We ran PET-OMat-S (machine-learned potential) on Zn$_2$SeTe (Pm) (Pm order with 44% unlike pairs) and found that its configurational energy relative to the ordered Pm structure containing 56% unlike pairs is 5.865 meV per atom.